Simulation summary

At the HSE06 level, sodium cuprate(III) (NaCuO2) (C2/m) shows a net magnetic moment μ of 0.00 μB/atom.

At the r²SCAN level, Fe5Rh2Ga (I-4m2) shows an enthalpy of formation of -0.23 eV/atom.

When TlBr (Pm-3m) is measured, the formation enthalpy is -173 kJ/mol, or -0.897 eV/atom (298 K). At the PBE level, rock-salt thallous bromide shows an enthalpy of formation of -0.88 eV/atom.

According to r2SCAN+rVV10, Ni2 Te1 (R-3m) has a net magnetic moment μ of 0.00 μB/atom.